copper zinc tin sulphide (Cu2ZnSnS4) (I-4, #82) by an optimally tuned hybrid (PBE-based, with a spin-orbit correction) → min. direct gap minus Eg (optimally tuned hybrid DFT) 0.00 eV
AgCdGaTe3 (C2221, #20) by an optimally tuned hybrid (PBE-based, with a spin-orbit correction) → min. direct gap minus Eg (optimally tuned hybrid DFT) 0.00 eV
Bi2Zr4O11 (C2/c, #15) by an optimally tuned hybrid (PBE-based, with a spin-orbit correction) → min. direct gap minus Eg (optimally tuned hybrid DFT) 0.21 eV
Sr14Sn3As12 (R3, #146) by an optimally tuned hybrid (PBE-based, with a spin-orbit correction) → min. direct gap minus Eg (optimally tuned hybrid DFT) 0.02 eV
silver orthothiophosphate (Ag3PS4) (Pmn21, #31) by an optimally tuned hybrid (PBE-based, with a spin-orbit correction) → min. direct gap minus Eg (optimally tuned hybrid DFT) 0.00 eV
AgCdVO4 (Pnma) by an optimally tuned hybrid (PBE-based, with a spin-orbit correction) → min. direct gap minus Eg (optimally tuned hybrid DFT) 0.11 eV
RbCdGeAs2 (P-1, #2) by an optimally tuned hybrid (PBE-based, with a spin-orbit correction) → min. direct gap minus Eg (optimally tuned hybrid DFT) 0.09 eV
Rb2HgO2 (I4/mmm, #139) by an optimally tuned hybrid (PBE-based, with a spin-orbit correction) → min. direct gap minus Eg (optimally tuned hybrid DFT) 0.18 eV